Calculated properties

We ran DFT (r2SCAN) on Si on Ga's site next to a vacancy of In in InGaZnO4 (space group P2/m) (Ga and Zn ordered in rows, charge -2, C1 symmetry, local vibrational mode: the 4th highest of 4, mainly a stretch of O-Si) (remark: its lab check passed, but had no case like this) and found that its ²⁸Si→³⁰Si isotope shift of the harmonic frequency for the defect's Si atom is -4.1 cm^-1 and its change in harmonic vibrational frequency on ¹⁸O labelling of one ¹⁶O lying 1.68 Å from the Si of the defect is -23.9 cm^-1.

When a Fe interstitial (Fe_i) in monoclinic O2Zr is calculated with DD-RSH-CAM (remark: a lower state may be missing; this method missed its lab check on levels), the free-to-bound emission linewidth at 300 K (electron capture in charge state +3) is 0.86 eV.

We ran rev-vdW-DF2 on r2SCAN+rVV10 geometries on the reaction Hf-O + NH3 → Hf-NH2 + H-O of one molecule with one Hf-O bond in a-HfSiO4 (at one 2.07 Å bond picked as typical, with the attacked Hf bonded to 6 O, and the leaving O to 1 Si and 2 Hf at angles of 100° and 141° to the bond) (remark: barely checked against measurements; a learned potential made the glass; probably about 0.2 eV too low, to judge by coupled cluster on molecules; the search is unsure in glasses with a metal; the attacked bond doesn't fully break) and found that its TS energy (relative to the isolated molecule and bare glass) is 1.48 eV and its ΔE‡ relative to the molecule's lowest minimum beside the bond is 1.72 eV.

We ran r2SCAN on r2SCAN+rVV10 geometries on Y substituting for Hf at the 180° domain wall on (110) in ferroelectric orthorhombic (Pca2_1) Hf0.5Zr0.5O2 (with the tetragonal pattern reversed and the polar layers in register, cations ordered in planes that alternate along c, charge -1, defect at (0.5, 0.5, 0) of the non-polar parent's cell, one defect per 74 Å² of wall) (remark: not checked against measurements; uncorrected for its images' field, which can attract the wall) and found that its domain-wall binding energy of the defect (positive = bound) is 0.094 eV and its magnitude of the defect energy difference between the two domains is 0.001 eV.

When Mo/N-terminated β-Mo2N(001) with an adsorbed layer of CN (1.08 nm² cell) is calculated with RPBE//rev-vdW-DF2 (remark: not checked against measurements), the adlayer energy of formation normalized per adsorbate, 0.9 adsorbates per nm², reference gases CH4, NH3 and H2 is 1.82 eV, the adlayer energy of formation normalized per adsorbate, 1.9 adsorbates per nm², reference gases CH4, NH3 and H2 is 1.88 eV, the adlayer energy of formation normalized per adsorbate, 3.7 adsorbates per nm², reference gases CH4, NH3 and H2 is 1.96 eV, the adlayer energy of formation normalized per adsorbate, 5.6 adsorbates per nm², reference gases CH4, NH3 and H2 is 2.18 eV, the adlayer energy of formation normalized per adsorbate, 7.4 adsorbates per nm², reference gases CH4, NH3 and H2 is 2.54 eV and the adlayer energy of formation normalized per adsorbate, 8.3 adsorbates per nm², reference gases CH4, NH3 and H2 is 2.67 eV.

When the Al-vacancy pair (Al_Ti–V_O) in rutile (O2Ti) (charge +2, spin 1/2, about C1 symmetry, nucleus: O with 2 Ti at 1.89 to 2.07 Å and 1 Al at 1.90 Å, 2.57 Å from the atom with the most spin) is calculated with hybrid DFT (HSE06), the ¹⁷O A-tensor eigenvalue of smallest magnitude is -1.65 MHz, the ¹⁷O principal hyperfine coupling constant (middle by magnitude) is -1.95 MHz, the largest-magnitude principal value of the ¹⁷O hyperfine tensor is -22.3 MHz and the core contribution to the ¹⁷O Fermi contact term is 5.57 MHz.

When the Ru(DMPD)2/O2 thermal ALD process for Ru on Ru(0001) (doses: 10 Pa for 2 s then 100 Pa for 10 s, with 5 s purges, dmpd: 2,4-dimethylpentadienyl) is calculated with a mean-field microkinetic model on optB88-vdW//rev-vdW-DF2 (worse than guessing on published processes) (remark: this model missed its lab check; the model has no sink for the precursor's carbon, so any that stays limits growth; self-limited growth), the net Ru atom uptake per ALD cycle at 300 °C is 1.4 atoms/nm² and the net Ru atom uptake per ALD cycle at 400 °C is 1.6 atoms/nm².

We ran r2SCAN+rVV10 on SF6/(2×1)-O/W(110) with half a monolayer of threefold-site O (coverage 0.88 per nm², intact) (remark: not checked against measurements; at best metastable, as a reacted form is lower in r2SCAN+rVV10) and found that its E_slab+ads − E_slab − E_ads,free is -0.32 eV.

We ran transition-state theory on ωB97M-V//r2SCAN+rVV10 on bis(ethylcyclopentadienyl)ruthenium adsorbed on a full inhibitor layer of (3-aminopropyl)triethoxysilane (bound by APTES + H* → SiC7H18NO2* + C2H6O; 1.4 per nm²) on amorphous SiO2 film surface with an areal OH density of 4.1/nm² (1.45 nm² cell, gas at 10 Pa) (remark: not checked against measurements; one patch of a glass that a learned potential made; the slab has a lower form; with estimated vibrations) and found that its log10(equilibrium coverage) of the molecularly adsorbed species at 250 °C, as a fraction of sites and with reactions neglected is -5.7.

We ran B2GP-PLYP-D3(BJ)//ωB97X-D3(BJ) on the gas-phase dissociative ionization e⁻ + Zn(NCO)2 → Zn(NCO)⁺ + NCO + 2 e⁻ (remark: not checked against measurements) and found that its E_th (thermochemical, 0 K) is 13.39 eV.

We ran HSE06 on r2SCAN+rVV10 geometries on polar orthorhombic (Pca21) ZrO2 with Ge on 6.25% of the cation sites ((111) film at -2% biaxial strain, one quasi-random Zr30Ge2O64 cell, lowest unconstrained path found for polarization reversal in 32 formula units) and found that its computed E_gap (at the transition state) is 5.5 eV.

When one extra Na atom in porous carbon-doped silicon oxide (SiCOH) with two methyl groups for each three Si (charge 0, mean over cells) is calculated with DFT (r2SCAN) (remark: the glass is a bond-switching model), the Bader charge on the sodium (Na) atom at the migration transition state is 0.23 e, the net spin moment at the transition state of migration is 1 μ_B, the closest-atom distance from Na in the transition-state configuration for migration is 3.06 Å and the transition-state strain energy of the glass matrix for migration is 0.02 eV.